gaseous AlH3(AsH3), name: (arsine)trihydridoaluminium by ωB97M-V without VV10//ωB97X-D3(BJ) (remark: not checked against measurements) -> orientationally averaged static electronic polarizability 10.2 Å³
monoclinic ZrO2, space group P21/c, with Ce substituted on 6.25% of the cation sublattice, -3% biaxial strain relative to the polar phase's (001) plane, lowest-energy orientation for this phase, one Zr30Ce2O64 SQS cell by DFT-r2SCAN (remark: not checked against measurements; the monoclinic phase is strongly distorted) -> theoretical electronic band gap (counting any defect levels) 2.74 eV
wurtzite ZnO with Be on 4.17% of the cation sites, stress-free, one quasi-random Zn46Be2O48 cell, single domain by DFT (LDA) (remark: the same calculation in r2SCAN+rVV10 missed its lab check) -> d33 piezoelectric coefficient 10.9 pm/V, d31 piezoelectric coefficient -5.6 pm/V, d15 piezoelectric coefficient -13.2 pm/V, thin-film piezoelectric coefficient d33,f along c, substrate-clamped 5.26 pm/V
HNMe2 adsorbed on bare Si(100), with buckled dimers (p(2×2)), intact molecule, surface coverage 0.85 nm^-2 by CCSD(T)-corrected RPA+rSE//r2SCAN+rVV10 (remark: this method missed its lab check) -> energy of adsorption, negative when adsorption is favorable -2.06 eV
vacancy-compensated Be-doped Pca2₁ Hf0.5Zr0.5O2, Be on 3.12% of cation sites and vacancies on 1.56% of O sites, (111) layer biaxially strained by +2%, one Zr16Hf15BeO63 quasirandom cell, no configurational averaging by r2SCAN+rVV10 -> ECN(Be) 3.0, mean bond distance of Be to its bonded neighbours 1.562 Å, ECN(Hf) 6.6, mean bond distance of Hf to its bonded neighbours 2.134 Å, ECN(Zr) 6.5, mean bond distance of Zr to its bonded neighbours 2.150 Å
monoclinic (P21/c) ZrO2 with Y on 12.5% of the cation sites and compensating vacancies on 3.12% of the O sites, with the dopants clustered on neighbouring sites, Zr28Y4O62 cell at its equilibrium lattice parameters by DFT (LDA) -> one third of the trace of the static dielectric tensor at fixed strain 18.6, orientationally averaged ε∞ 5.08, ε_min^S (static, smallest principal value) 16.0, intermediate principal value of the clamped static dielectric tensor 18.9, largest principal static εr at constant strain 20.7
HfO2(-111) (monoclinic, hydroxylated, 2.3 terminal OH nm⁻² + 2.3 bridging OH nm⁻²), O atom (bonded to C and Si, and to Hf of the surface; one of 2 alike) of intact adsorbed SiPh(OMe)3, adsorption density 0.76 nm⁻² by r2SCAN ΔSCF on r2SCAN+rVV10 geometries (remark: not checked against measurements) -> core-level O 1s binding-energy shift (relative to O bonded to C and Si in gaseous SiPh(OMe)3) -0.20 eV, initial-state part of the O 1s shift (relative to O bonded to C and Si in gaseous SiPh(OMe)3) 1.37 eV, final-state (screening) part of the O 1s shift (relative to O bonded to C and Si in gaseous SiPh(OMe)3) -1.57 eV
alpha-quartz SiO2, P(Si)–Va(O) center, charge 0, spin 1/2, about C1 symmetry, nucleus: O with 2 Si at 1.62 to 1.64 Å, 1.64 Å from the atom with the most spin by DFT-HSE06 -> oxygen-17 hyperfine interaction tensor eigenvalue closest to zero -38.8 MHz, principal component of A(¹⁷O) with the second-largest magnitude -39.0 MHz, oxygen-17 hyperfine interaction tensor eigenvalue farthest from zero -48.5 MHz, core-polarisation term of the isotropic ¹⁷O HFCC 1.49 MHz
thermal ALD of Mo3Si on Si-terminated Mo3Si(110) from MoF6, then SiH4, then H2, doses: 10 Pa for 2 s then 100 Pa for 10 s then 100 Pa for 10 s, with 5 s purges by a mean-field microkinetic model on rev-vdW-DF2 (worse than guessing on published processes) (remark: this model missed its lab check; some by-products' volatility is assumed; saturation is unsure, as dense layers rebuild the surface; self-limited growth, off the film's composition) -> net Mo atom uptake per ALD cycle at 100 °C 0.54 atoms/nm², net Si atom uptake per ALD cycle at 100 °C 1.1 atoms/nm²
Al(OH)2 + OH dissociation channel of the isolated Al(OH)3 molecule by B2GP-PLYP-D3(BJ)//ωB97X-D3(BJ) (remark: not checked against measurements) -> D_0 5.49 eV
the reaction Ni(dmap)* → Ni* + dmap* on Ni(111), dmap: 1-dimethylamino-2-propoxide by rev-vdW-DF2 (remark: this method missed its lab check; close to its periodic image, so may depend on the cell's size; no saddle, as the path falls straight to the products) -> forward barrier on the proposed reaction coordinate, measured from the adsorbed reactant 0.76 eV
amorphous HfO2 on an amorphous SiO2 substrate, O atom (bonded to 3 Hf at 2.02 to 2.11 Å; 2.3 Å from the defect's centre; 1.2 Å into the amorphous HfO2 from the interface) at interstitial H (charge -1; 3.0 Å into the amorphous HfO2 from the interface) in a stack by r2SCAN ΔSCF on HSE06 geometries (remark: atoms' shifts narrowly missed their lab check; one small model of the interface) -> O 1s core-level shift (CLS) referenced to the same atom in the defect-free cell -0.60 eV
intermediate of the gas-phase silylation Rh(cod)Cp + SiH4 → Rh(SiH3)(cod) + CpH, singlet, whose only reacting bonds are the old Rh-C and the new Rh-Si; cod: 1,5-cyclooctadiene by ωB97M-V//ωB97X-D3(BJ) (remark: not checked against measurements) -> relative enthalpy at 298 K (vs. separated reactants) 80.0 kJ/mol
amorphous InGaZnO4 with 6.9 OH per nm², Mg atom (bonded to 5 O of the surface) of the adsorbed product of the step O-H* + O-Mg(C5H5)* → (O)2Mg* + CpH (earlier: MgCp2 binds at O-H and loses Cp as CpH), coverage 0.86 per nm² by HSE06 ΔSCF on r2SCAN+rVV10 geometries (remark: not checked against measurements; one small patch, and a learned potential made the glass; the surface is metastable, as it has a lower form; the product may have lower forms) -> core-level Mg 2p3/2 binding-energy shift (relative to Mg bonded to 10 C in gaseous MgCp2) -1.33 eV
reaction of H3O⁺(aq) with the low-k SiOCH model cluster Si(OSiH3)(OH)2-CH3 that hydrolyzes the Si–C bond, 1 M etchant, +3 explicit H2O, dissociative route by ωB97M-V/SMD//B3LYP-D4 (remark: this method missed its lab check; probably too high, as the hydronium must stay beside the bond) -> Gibbs free energy of association of the separated reactants into the reactant complex at 25 °C 30.2 kJ/mol, Gibbs energy of the first transition state relative to the separated reactants (Si-C breaks and H transfer, 25 °C) 177.5 kJ/mol, Gibbs energy of the reaction intermediate referenced to the infinitely separated reactants (after bond scission, with no group in its place, 25 °C) 156.1 kJ/mol, Gibbs free energy change from the separated reactants to the product complex at 25 °C -44.2 kJ/mol
a 4-atom Cu cluster on Mo(110), lowest heaped or upright form by r2SCAN+rVV10 -> closest Cu···Cu contact within the cluster 2.36 Å, shortest adsorbate–Mo(surface) distance 2.51 Å, cluster net charge from Bader analysis -0.74 e, net Hirshfeld spin moment of the cluster 0.0 μB, cluster–support adhesion energy, E_adh (gas-phase cluster fixed in the adsorbed geometry as reference, positive for binding) 8.97 eV
amorphous In-Ga-O with In:Ga = 3:1, O atom (bonded to 4 In at 2.17 to 2.31 Å), pristine, quenched model 2 by LAK on r2SCAN geometries (remark: such values missed their lab check; a learned potential made the glass; the sign means little, as η is near 1) -> NQCC C_Q for ¹⁷O 2.38 MHz
electron-induced dipolar dissociation of gaseous SOF into F⁻ and SO⁺ by B2GP-PLYP-D3(BJ)//ωB97X-D3(BJ) (remark: not checked against measurements) -> thermodynamic threshold energy at 0 K 10.50 eV
bare W(110) versus 4H-SiC(0001), with one OH on each top Si atom, initial uptake of tetrakis(dimethylamido)hafnium with no inhibitor, precursor supplied at 10 Pa by transition-state theory on r2SCAN+rVV10 (no better than guessing on published processes) (remark: this method missed its lab check on sticking probabilities; first steps on ideal surfaces, not a film's selectivity; this approach missed its lab check on selectivity; uptake on W(110) may be too high; uptake on hydroxylated SiC may be too high) -> log₁₀ of the uptake-rate ratio of W(110) to hydroxylated SiC at 150 °C 0.0, log₁₀ of the uptake-rate ratio of W(110) to hydroxylated SiC at 250 °C 0.4, log₁₀ of the uptake-rate ratio of W(110) to hydroxylated SiC at 350 °C 2.0
A15 Nb3Bi, structure optimized with r2SCAN by LAK -> ρλ at constant λ 40.6 ×10⁻¹⁶ Ω m²
Zn/Ti co-substituted wurtzite GaN with cation-site fractions of 8.33% Zn and 8.33% Ti, film orientation (0001), +2% biaxial strain, single quasi-random Ga40Zn4Ti4N48 supercell, mono-domain by DFT-PBEsol (remark: not checked against measurements) -> e33 1.21 C m⁻², e31 -0.21 C m⁻², e15 -0.14 C m⁻², effective thin-film piezoelectric coefficient e31,f -0.59 C m⁻²
an extra In atom in amorphous SiO2 of low density, charge +2, Fermi level at mid-gap, mean over cells' lowest sites by DFT-r2SCAN (remark: not checked against measurements; the glass is a bond-switching model) -> formation energy in the In-rich limit (bulk In reference) 4.09 eV, insertion energy relative to an isolated In atom 1.70 eV
electron-induced ion-pair dissociation of gaseous P2H4 into PH2⁺ and PH2⁻, parent molecule: diphosphane by CCSD(T)//ωB97X-D3(BJ) (remark: not checked against measurements) -> thermodynamic threshold energy at 0 K 10.94 eV
single Sb atom on freestanding graphene with a four-atom vacancy (one C atom and its three neighbours missing), adsorbed state, 68-atom supercell of the sheet by r2SCAN+rVV10 -> E_vac − EF on the atom's side 4.65 eV
the reaction Ru(acac)2(CO)2* → Ru(acac)(CO)2* + acac* on Ru(0001), acac: acetylacetonate by harmonic transition-state theory on optB88-vdW//rev-vdW-DF2 (remark: the same calculation in rev-vdW-DF2 missed its lab check on barriers; DFT didn't follow the whole path) -> log10 k_fwd (s⁻¹) at 200 °C 6.5, log10 k_fwd (s⁻¹) at 300 °C 7.7, log10 k_fwd (s⁻¹) at 400 °C 8.6, log₁₀(k_−1/s⁻¹), reverse step, per site with θ = 1 for each reacting adsorbate, T = 300 °C -4.5, log10 of the reactive sticking coefficient at 300 °C 0.0
unsupported w-AlN(0001) film (P6_3mc, 4 cation layers), 3 H⁺ on the negative surface balanced by as many OH⁻ on the positive surface, adsorbed in a 33 Å² (2×2) cell by HSE06 on r2SCAN+rVV10 geometries (remark: this method missed its lab check; sensitive to the arrangement of H; the k-mesh can miss a band edge) -> ionization energy from the bulk VBM at the positive polar surface 6.18 eV, ionization energy from the bulk VBM at the negative polar surface 4.97 eV
ZrAl3-type Pd3In [I4/mmm], r2SCAN structure by LAK -> average Fermi velocity 7.30 ×10⁵ m/s
step in which surface-bound cyclopentadienyl reacts with one O adatom to leave the CCHCHCHCH ring and OH bound to Rh(111) by harmonic transition-state theory on optB88-vdW//rev-vdW-DF2 (remark: the same calculation in rev-vdW-DF2 missed its lab check on barriers) -> log10 of the forward rate constant in s⁻¹ at 200 °C, per site at unit coverages -4.0, log10 of the forward rate constant in s⁻¹ at 300 °C, per site at unit coverages -0.9, log10 of the forward rate constant in s⁻¹ at 400 °C, per site at unit coverages 1.2, log₁₀(k_−1/s⁻¹), reverse step, per site with θ = 1 for each reacting adsorbate, T = 300 °C 6.9
cluster of 4 Ir atoms on freestanding single-layer MoS2 with one S vacancy per 16 top-layer S sites, most stable configuration found, no reaction with the surface by r2SCAN+rVV10 (remark: this method missed its lab check) -> formation energy per atom relative to the bulk metal 2.11 eV, average energy per atom needed to remove all atoms of the cluster from the surface to vacuum as free atoms 5.47 eV
HfZrO4 [Cmmm, No. 65], N(i) center by DFT-HSE06 -> nearest-neighbour N–O distance, charge state +3 1.25 Å, nearest-neighbour N–O distance, charge state +2 1.35 Å, nearest-neighbour N–O distance, charge state +1 1.26 Å, nearest-neighbour N–O distance, charge state 0 1.35 Å, nearest-neighbour N–O distance, charge state -1 1.50 Å, nearest-neighbour N–Hf distance, charge state -3 2.13 Å
the aqueous cleavage of the Si-N bond of SiH2(NH2)-NHSiH3 (a cluster model of hydrogen-rich nitride or polysilazane) by H3PO4, 3 further explicit waters, etchant at 1 mol/L, an alternative to the lowest path found, associative path by LC-ωPBE-D3(BJ)/SMD//B3LYP-D4 (remark: this method missed its lab check; ωB97M-V's Si-N barriers are far below those from measured etch rates) -> ΔG‡ at 25 °C (maximum rise in G from the reactants or any prior minimum) 27.5 kJ/mol
cyclo[C(CH2)CHCHCHCH](ads) + O(ads) → cyclo[C(CH)CHCHCHCH](ads) + OH(ads) on Ir(211) by harmonic transition-state theory on optB88-vdW//rev-vdW-DF2 (remark: the same calculation in rev-vdW-DF2 missed its lab check on barriers) -> log10 of the forward rate constant in s⁻¹ at 200 °C, per site at unit coverages -3.9, log10 of the forward rate constant in s⁻¹ at 300 °C, per site at unit coverages -1.0, log10 of the forward rate constant in s⁻¹ at 400 °C, per site at unit coverages 1.1, log₁₀(k_−1/s⁻¹), reverse step, per site with θ = 1 for each reacting adsorbate, T = 300 °C 3.4